{"compound": "amorphous InGaZnO4 bearing 6.9 OH groups per square nanometer", "system": "F atom (bonded to Mo; accepting an H bond from O; one of 4 alike) of intact adsorbed MoF6, coverage 0.86 per nm²", "method": "r2SCAN on r2SCAN+rVV10 geometries", "remark": "one small patch, and a learned potential made the glass; the surface is metastable, as it has a lower form; at best metastable, as a reacted form is lower; a bond of the surface opens", "Bader atomic charge q(F) in the electronic ground state [e]": -0.62, "final-state partial charge on F from Bader analysis, including the charge of the core hole [e]": 0.03, "Bader electrons gained by the adsorbate upon core-hole creation (overestimates the charge transfer)": 0.25, "difference between the highest and lowest initial-state F 1s shifts of like atoms [eV]": 0.43}
{"compound": "amorphous Si3N4 surface with 4.3 NH2 and 4.3 NH groups per nm²", "system": "F atom (bonded to Si; F-Si 1.60 Å; one of 3 alike) of intact adsorbed SiF4, coverage 0.86 per nm²", "method": "r2SCAN on r2SCAN+rVV10 geometries", "remark": "one small patch, and a learned potential made the glass; the surface is metastable, as it has a lower form; at best metastable, as a reacted form is lower", "Bader atomic charge q(F) in the electronic ground state [e]": -0.86, "final-state partial charge on F from Bader analysis, including the charge of the core hole [e]": -0.04, "Bader electrons gained by the adsorbate upon core-hole creation (overestimates the charge transfer)": 0.11, "difference between the highest and lowest initial-state F 1s shifts of like atoms [eV]": 0.05}
{"compound": "bare Ru(0001)", "system": "F atom (in F5W; bonded to W, and to Ru of the surface; F-W 2.04 Å, F-surface Ru 2.27 Å; one of 2 alike) of the adsorbed product of the step WF6 → WF5* + F*, coverage 0.99 per nm²", "method": "r2SCAN on r2SCAN+rVV10 geometries", "remark": "the product may have lower forms", "Bader atomic charge q(F) in the electronic ground state [e]": -0.68, "final-state partial charge on F from Bader analysis, including the charge of the core hole [e]": -0.03, "Bader electrons gained by the adsorbate upon core-hole creation (overestimates the charge transfer)": 0.60}
{"compound": "amorphous SiO2 with 4.1 OH per nm²", "system": "F atom (in a molecule with no bond to the surface; bonded to C; F-C 1.31 Å; one of 4 alike) of intact adsorbed hexafluorobutadiene, coverage 0.69 per nm²", "method": "r2SCAN on r2SCAN+rVV10 geometries", "remark": "one small patch, and a learned potential made the glass; the surface is metastable, as it has a lower form", "Bader atomic charge q(F) in the electronic ground state [e]": -0.66, "final-state partial charge on F from Bader analysis, including the charge of the core hole [e]": 0.06, "Bader electrons gained by the adsorbate upon core-hole creation (overestimates the charge transfer)": 0.04, "difference between the highest and lowest initial-state F 1s shifts of like atoms [eV]": 0.12}
{"compound": "fluorinated m-ZrO2(-111) slab with 18.0 F atoms per nm² of surface", "system": "surface F atom (bonded to 2 Zr; 0.9 Å below the surface's top heavy atom; one of 9 alike)", "method": "r2SCAN on r2SCAN+rVV10 geometries", "remark": "the surface is metastable, as it has a lower form", "Bader atomic charge q(F) in the electronic ground state [e]": -0.73, "final-state partial charge on F from Bader analysis, including the charge of the core hole [e]": -0.01, "difference between the highest and lowest initial-state F 1s shifts of like atoms [eV]": 0.44}
{"compound": "4H-SiC", "system": "(F_i + F_i) complex, 4H polytype, charge 0, atom: F with 1 C at 1.57 Å and 1 Si at 1.67 Å, part of the defect", "method": "r²SCAN", "ground-state q_Bader(F) [e]": -0.79}
{"compound": "CaF2", "space_group": "#225", "system": "O_F center, charge -1, atom: F with 4 Ca at 2.29 to 2.39 Å and 1 O at 2.83 Å, 2.8 Å from the defect", "method": "r²SCAN", "ground-state q_Bader(F) [e]": -0.85, "Bader charge difference Δq of F (defective minus pristine crystal) [e]": 0.00}
{"compound": "H:Si0.5Ge0.5(100)-(2×1) with both atoms of every dimer singly H-terminated", "system": "F atom (in F2N; bonded to N; one of 2 alike) of reacted NF3 (split into F2N (on Ge) and F (on Si)), coverage 0.82 per nm²", "method": "r2SCAN on r2SCAN+rVV10 geometries", "remark": "one random arrangement of the alloy; other products may be lower", "Bader atomic charge q(F) in the electronic ground state [e]": -0.37}
{"compound": "fluorinated m-HfO2(-111) slab with 18.3 F atoms per nm² of surface", "system": "surface F atom (bonded to Hf; 0.5 Å below the adsorbate-free surface's top heavy atom; one of 2 alike) beside intact adsorbed pyridine, coverage 0.76 per nm²", "method": "r2SCAN on r2SCAN+rVV10 geometries", "remark": "the surface is metastable, as it has a lower form; a bond of the surface opens", "Bader atomic charge q(F) in the electronic ground state [e]": -0.68, "final-state partial charge on F from Bader analysis, including the charge of the core hole [e]": 0.04, "difference between the highest and lowest initial-state F 1s shifts of like atoms [eV]": 0.17}
{"compound": "bare Si(100) p(2×2) surface with tilted dimers", "system": "F atom (bonded to Si of the surface; one of 2 alike) of reacted F2 (split into 2 × F (on Si)), coverage 0.85 per nm²", "method": "r2SCAN on r2SCAN+rVV10 geometries", "remark": "other products may be lower", "Bader atomic charge q(F) in the electronic ground state [e]": -0.86, "final-state partial charge on F from Bader analysis, including the charge of the core hole [e]": -0.05, "Bader electrons gained by the adsorbate upon core-hole creation (overestimates the charge transfer)": 0.19, "difference between the highest and lowest initial-state F 1s shifts of like atoms [eV]": 0.17}
{"compound": "an extra F atom in amorphous Ta36Si14N50", "system": "in one cell, at the highest saddle of the easiest endless path, with nearby atoms Si 2.05, Ta 2.23, Ta 2.23, N 2.27, Ta 2.57 Å away", "method": "r²SCAN", "remark": "a learned potential made the glass", "net Bader charge of the fluorine atom [e]": -0.87, "approximate partial molar volume of fluorine (per atom) [Å³]": 4.5, "max. host atom displacement (Si moves most) [angstrom]": 0.59}
{"compound": "F-terminated rutile SnO2(110) (terminal F: 4.7 nm⁻², bridging F: 4.7 nm⁻²)", "system": "surface F atom (bonded to Sn; level with the surface's top heavy atom; one of 6 alike)", "method": "r2SCAN on r2SCAN+rVV10 geometries", "Bader atomic charge q(F) in the electronic ground state [e]": -0.69, "final-state partial charge on F from Bader analysis, including the charge of the core hole [e]": 0.04}